DFT (PBEsol) predicts that rhombohedral Y2NO (R-3m) (remark: without LO-TO splitting) has a highest-frequency Γ mode without LO–TO splitting of 463 cm^-1.
DFT (PBEsol) predicts that monoclinic RbCl2F (Cm) (remark: without LO-TO splitting) has a highest-frequency Γ mode without LO–TO splitting of 368 cm^-1.